Simulation summary

1. Pt3Sn2 (Pnma), (100) surface: r²SCAN surface formation energy 0.97 J m-2
2. Al5Ir(100) slab (I4/mcm, no. 140): r²SCAN surface formation energy 1.43 J m-2
3. Nb2STe2(10-1) slab (P2_1/m, no. 11): r2SCAN+rVV10 surface formation energy 0.36 J m-2
4. Mg6Cu2In (Immm), (111) surface: r²SCAN surface formation energy 0.81 J m-2
5. Sn2Te5 (C2/m), (001) surface: r2SCAN+rVV10 surface formation energy 0.28 J m-2
6. Cu6Th5(081) slab (Cmmm, no. 65): r²SCAN surface formation energy 1.27 J m-2
7. O3RhSc(10-2) slab (P2_1/c, no. 14): r²SCAN surface formation energy 1.99 J m-2
8. Ni2SmSn2(11-2) slab (P2_1/m, no. 11), non-spin-polarized: r²SCAN surface formation energy 1.17 J m-2
9. Cu5Sn7 (I4mm), (001) surface: r²SCAN surface formation energy 0.45 J m-2
10. ordered CdTe0.5Se0.5(112) slab (P-4m2, no. 115): r²SCAN surface formation energy 0.29 J m-2
11. ScHfN (P3m1), (10-12) surface: r²SCAN surface formation energy 1.70 J m-2
12. L21 GeRu2V(211) slab: r²SCAN surface formation energy 2.15 J m-2
13. Hf3Si2(201) slab (P4/mbm, no. 127): r²SCAN surface formation energy 2.12 J m-2
14. SrAg5 (P6/mmm), (0001) surface: r²SCAN surface formation energy 0.84 J m-2
15. AlCu2GaTe4(100) slab (I-4, no. 82): r2SCAN+rVV10 surface formation energy 0.86 J m-2
16. Bi3O11Ru3(111) slab (Pn-3, no. 201): r²SCAN surface formation energy 1.07 J m-2
17. Ca3Mg7Pt4(40-3) slab (C2/m, no. 12): r²SCAN surface formation energy 0.95 J m-2
18. Co3MnScZr(10-17) slab (R3m, no. 160): r²SCAN surface formation energy 2.18 J m-2
19. alpha-AgSbS2 (C2/c), (101) surface: r2SCAN+rVV10 surface formation energy 0.41 J m-2
20. As16Be8Ge7Pt(105) slab (I-4, no. 82): r²SCAN surface formation energy 0.95 J m-2
21. SSc6Se5(131) slab (C2/m, no. 12): r²SCAN surface formation energy 0.59 J m-2
22. Ag4Ta7VF48 (P1), (102) surface: r2SCAN+D4 surface formation energy 0.17 J m-2
23. ordered MgSe0.8S0.2(103) slab (Immm, no. 71): r2SCAN+rVV10 surface formation energy 0.65 J m-2
24. hcp Mg(10-10) slab (P6_3/mmc, no. 194): r²SCAN surface formation energy 0.70 J m-2; vs lab value: Mg (P63/mmc): mean surface energy 0.79 J/m²
25. GeSiO4 (Cmmm), (100) surface: r²SCAN surface formation energy 1.28 J m-2
26. Al7Ca2(10-10) slab (R-3m, no. 166): r²SCAN surface formation energy 0.92 J m-2
27. Ir2Pt(01-11) slab (P-3m1, no. 164): r²SCAN surface formation energy 2.16 J m-2
28. Be8Cd8P31SbSn16(010) slab (P1, no. 1): r²SCAN (remark: may be polar) surface formation energy 0.86 J m-2
29. CoTcTi2(211) slab (Fm-3m, no. 225): r²SCAN surface formation energy 2.91 J m-2
30. γ-Zn3(PO4)2 (P21/c), (001) surface: r²SCAN surface formation energy 0.66 J m-2
31. CuNaSe2(012) slab (P2_1/c, no. 14): r²SCAN (remark: may be polar) surface formation energy 0.28 J m-2
32. CHfTi2(010) slab (Cmmm, no. 65): r²SCAN surface formation energy 2.01 J m-2